Ga4AlBN6 [R3], at 4 GPa / PET-OMAD-S (machine-learned potential) / volume per atom 10 A^3/atom
Zn3HgW2O8 [P1], -2.4% uniaxial strain along [001] / DFT-PBEsol (remark: without LO-TO splitting) / highest optical phonon frequency at Γ 903 cm-1
Mg2HgZn2Te5 [R3m], +2.25% [0001]/[11-20] shear strain / DFT-r2SCAN / calculated smallest direct gap 1.037 eV
BaTa2S6 [P-31m] / TPSS (remark: doubtful) / electron effective mass 0.98 m_0
CrAl [Pm-3m] / AM05 (remark: not the ground state) / volume per atom 14 A^3/atom
CsKRbBiF6 [R3] / PBEsol+D3(BJ) / E_form -2.7 eV/atom
NbMo2Ru [Ama2] / vdW-DF-cx / density of states within about 0.2 eV of the Fermi energy 0.960 states/eV per atom
KCaBr3 [Cmcm], -2.25% biaxial (001) strain at constant perpendicular cell length / DFT-r2SCAN / lowest Γ-point phonon frequency excluding acoustic modes (imaginary reported as negative) 42.99 cm-1
NaVOBr3Cl [P1] / rVV10 / lowest Γ-point phonon frequency excluding acoustic modes (imaginary reported as negative) 24.94 cm-1
CSi3 [C2/m] / PET-OMat-S (machine-learned potential) / volume per atom 15 A^3/atom
SrZnPdGe2 [I-4m2] / DFT-r2SCAN / basal-plane resistivity due to electron-phonon scattering at 300 K 22.80 uOhm cm / ρph(300 K) along c 16.22 uOhm cm / electron-phonon coupling strength λ 0.442 / electron mean free path at 300 K 7.746 nm
La2Co4Sb3As [Amm2] / DFT-r2SCAN / density of states within about 0.4 eV of the Fermi energy 0.472 states/eV per atom / spin polarization P close to the Fermi level -15.40 % / highest zone-center phonon frequency of the computed cell 261.4 cm-1 / largest on-site spin moment 1.069 μ_B / mixing enthalpy with respect to I4/mmm LaCo2As2 and I4/mmm LaCo2Sb2 6.474 meV atom⁻¹
HfZrSn2As2 [P4mm] / vdW-DF-cx / density of states within about 0.2 eV of the Fermi energy 0.437 states/eV per atom
Cs2LaBiTe4 [P2/m] / PET-OMat-S (machine-learned potential) / lowest Γ-point phonon frequency excluding acoustic modes (imaginary reported as negative) 30.55 cm-1
CaSc2Pt3 [P4/mmm] / DFT-HSE06 (remark: doubtful: it includes the strain energy of another functional's geometry) / E_form -1.2 eV/atom
Hf2ZrCN [R3m] / DFT-HSE06 (remark: doubtful: it includes the strain energy of another functional's geometry) / E_form -1.2 eV/atom
Li2SiO3 [Cc] / SevenNet-l3i5 (machine-learned potential) / GH 42.94 GPa / Hill-averaged Young's modulus 106.2 GPa / Poisson's ratio (Voigt–Reuss–Hill average) 0.236 / longitudinal acoustic velocity (polycrystalline average) 7.143 km/s / polycrystalline shear wave velocity 4.198 km/s / elastic Debye temperature θD 638.4 K
LaAgZnGa2 [I-4m2] / DFT-PBEsol / volume per atom 20 A^3/atom
B2Al2PAs3 [Cm] / DFT-r2SCAN / a-axis length 13.85 Å / lattice constant b 3.640 Å / cell length c 6.304 Å / mass per unit volume 3.889 g cm⁻³ / nearest-neighbor distance averaged over all atoms 2.141 Å / conventional unit-cell parameter β 117.1 degrees
double perovskite LiLa2NbO6, biaxial ε∥ = -1%, (001) plane / DFT-HSE06 / calculated electronic band gap 5.1 eV
MgCdZn2S4 [P-42m] / DFT-r2SCAN / static dielectric constant 8
AgAlS2 [P6_3/mmc] / mBEEF / E_form -0.8 eV/atom
Fe2PtPd [P4/mmm], +0.8% biaxial strain in the (001) plane / HISS (remark: doubtful: it relaxed to a cell whose proportions differ from the given one's by over 8%) / lowest Γ-point phonon frequency excluding acoustic modes (imaginary reported as negative) 130.2 cm-1
Ca4AlAs [P4/mmm] / DFT-PBEsol / E_form -0.5 eV/atom